Within HSE06, Cd substituting for Al (next to 6 Al, 2 Pt and 6 Rh) in Rh5PtAl6 (space group C2/m) (1 in 18) is found to have a near-Fermi-level density of states (DOS, window half-width ≈ 0.4 eV) of 0.236 states/eV per atom. Within LDA, orthorhombic BiIn4Ag2SbTe4 (space group C222) (remark: doubtful: it includes the strain energy of another functional's geometry) is found to have an E_mix (ref. AgIn2SbTe2 and AgIn2BiTe2, both I-4m2) of 0.812 meV per atom. Within B3PW91, gamma-Y2Si2O7 (space group P21/c) is found to have a calculated maximum gap around the Fermi energy of 7.046 eV and a calculated highest occupied to lowest unoccupied eigenvalue gap of 7.046 eV. Within PBEsol, a (110)-oriented surface of tetragonal SnMgN2 (space group I-42d) (5.1 Å film) is found to have an ionization energy of 4.9 eV. Within r2SCAN+rVV10, Cl substituting for P (6-fold site) in TiCo6P4 (space group P-6m2) (1 in 12) is found to have a ΔE_sub of 2.8 eV. Within PBEsol, a (001)-oriented surface of orthorhombic Mo2WNb3 (space group Imma) (6.8 Å film) is found to have a near-Fermi-level density of states (DOS, window half-width ≈ 0.2 eV) of 1.112 states/eV per atom. Neutral antisite Te on the Pd sublattice in rhombohedral PdLi2TeO6 (space group R3) (40-atom cell, from the pure elements) was studied in r2SCAN, where its E_form equals 0.0 eV. Within BEEF-vdW, tetragonal GaPd2CaGe (space group P4/nmm) is found to have a near-Fermi-level density of states (DOS, window half-width ≈ 0.4 eV) of 0.529 states/eV per atom. A (110) film of Hf4C3N (about 11 Å thick ({100} on the underlying cubic axes), with O for the outermost C) was studied in PBEsol, where its near-Fermi-level density of states (DOS, window half-width ≈ 0.2 eV) equals 0.418 states/eV per atom. Cl substituting for S (site 4 of 5) in Mo2Re2S5Te3 (space group Pm) (1 in 10) was studied in rVV10, where its near-Fermi-level density of states (DOS, window half-width ≈ 0.4 eV) equals 0.405 states/eV per atom. Within TASK, Ga4Ge4Te3S (space group Pm) is found to have a CBM effective mass of 0.17 mₑ. A (10-10)-oriented surface of hexagonal Al3AgSc3Ge2 (space group P-62m) (17.5 Å film) was studied in PBEsol, where its near-Fermi-level density of states (DOS, window half-width ≈ 0.2 eV) equals 0.507 states/eV per atom. Within LDA, Au incorporated on the Si sublattice in wurtzite-stannite HgCu2SiS4 (1 in 4) (remark: doubtful: it includes the strain energy of another functional's geometry) is found to have a ΔE_sub of 3.3 eV. triclinic Ni5CoFeHf2 (space group P-1) was studied in MACE-MPA-0 (machine-learned potential), where its volume per atom equals 13 Å3/atom. A (110)-oriented surface of orthorhombic Ir2NbYSb2 (space group Pmn21) (8.0 Å film) was studied in HSE06, where its ionization energy equals 4.0 eV. hexagonal Ti6ZrSb6 (space group P6/mmm) was studied in HSE06 (remark: doubtful: it includes the strain energy of another functional's geometry), where its formation energy equals -0.7 eV per atom.